Crystal; Space group; System; Method; Remark; Result
amorphous InGaZnO4 of low density (5.53 g/cm³); -; "In atom (bonded to 6 O; to 5 O without the defect; 3.92 Å from the defect) at interstitial H (charge -1; as H on metal; nearest metals Zn at 1.6 Å, Zn at 1.7 Å, Zn at 2.5 Å, Zn at 2.9 Å and Zn at 3.1 Å)"; LAK on r2SCAN geometries; "such values missed their lab check, which had only other elements; a learned potential made the glass; usually not the lowest form at this charge; includes a lasting rearrangement of the glass; the sign means little, as η is near 1"; ¹¹⁵In nuclear quadrupole coupling constant (C_Q) -106 MHz
AlMe3 adsorbed on fluorinated hexagonal La2O3(0001), with 15.0 F per nm²; -; molecularly adsorbed at 0.83 per nm²; r2SCAN+rVV10; "one of several forms of this termination; the surface is metastable, as it has a lower form"; "shortest C_ads–La_surf bond distance 2.88 angstrom; shortest Al_ads–F_surf bond distance 1.87 angstrom; largest Al-C bond length change upon adsorption 0.056 angstrom"
B-tantalum(V) oxide; C2/c; interstitial F; DD-RSH-CAM; "a lower state may be missing; this method missed its lab check"; lower end of the stable charge-state range -1 e
amorphous MoO3 with 4.1 OH per nm² (a model of molybdenum's native oxide); -; "reaction Hf(NMe2)4 → Hf(NMe2)3* + NMe2* (Hf(NMe2)4 = tetrakis(dimethylamido)hafnium) at a full inhibitor layer of (dimethylamino)trimethylsilane (bound by SiMe3(NMe2) + H* → SiC3H9* + C2H7N; 2.7 per nm²), 1.46 nm² cell"; r2SCAN+rVV10; "not checked against measurements; a surface atom is drawn up, over an unknown barrier; one patch of a glass that a learned potential made"; reaction energy with the products still adsorbed, referenced to the separated reactants -0.55 eV